## Mn_Ni at the Σ5(310)[001] STGB in NiAl (CsCl structure), 3.86 solute atoms/nm²
PBEsol + Landauer transport results
remark: the same calculation in r2SCAN missed its lab check on pure metals' clean boundaries; what a magnetic solute adds depends strongly on the functional; may not be converged
RA of the spin-up channel alone: 1.22 fΩ m²
RA_↓: 2.17 fΩ m²

## Mn at the (10-13)[1-210] symmetric tilt grain boundary in hcp Ru, solute in place of Ru, solute density per area 4.5 nm⁻²
LDA + Landauer transport results
remark: the same calculation in r2SCAN missed its lab check on pure metals' clean boundaries; the functionals differ widely on the added resistance; what a magnetic solute adds depends strongly on the functional; may not be converged
RA of the spin-up channel alone: 0.679 fΩ m²
RA_↓: 0.765 fΩ m²

## cobalt-containing Σ = 3 (111)[1-10] symmetrical tilt (coherent twin) boundary in face-centred cubic Cu, solute in place of Cu, solute density per area 6.02 nm⁻²
PBEsol + Landauer transport results
remark: the same calculation in r2SCAN missed its lab check on pure metals' clean boundaries; the solute hardly binds there; the solute's site lies off the boundary plane; the functionals differ widely on the added resistance; what a magnetic solute adds depends strongly on the functional; may not be converged
RA of the spin-up channel alone: 0.222 fΩ m²
RA_↓: 1.28 fΩ m²

## Co substituting for Al at the Σ3 (111)[1-10] symmetric tilt grain boundary in CsCl-type RuAl, 3.24 solute atoms per nm²
LDA + Landauer transport results
remark: the same calculation in r2SCAN missed its lab check on pure metals' clean boundaries; what a magnetic solute adds depends strongly on the functional; the functionals differ on the solute's moment; may not be converged
RA of the spin-up channel alone: 4.08 fΩ m²
RA_↓: 3.50 fΩ m²

## L12 Al3Sc Σ5 (210)[001] symmetric tilt boundary with Ti replacing Al, 2.68 solute atoms/nm²
LDA + Landauer transport results
remark: the same calculation in r2SCAN missed its lab check on pure metals' clean boundaries; what a magnetic solute adds depends strongly on the functional; the functionals differ on the solute's moment; may not be converged; its magnetic state is unsure
RA of the spin-up channel alone: 5.28 fΩ m²
RA_↓: 5.21 fΩ m²

## Ni solute at the Rh Σ5(210)[001] STGB (fcc), solute in place of Rh, solute density per area 3.1 nm⁻²
PBEsol + Landauer transport results
remark: the same calculation in r2SCAN missed its lab check on pure metals' clean boundaries; what a magnetic solute adds depends strongly on the functional; the functionals differ on the solute's moment; may not be converged; its magnetic state is unsure
RA of the spin-up channel alone: 0.831 fΩ m²
RA_↓: 0.831 fΩ m²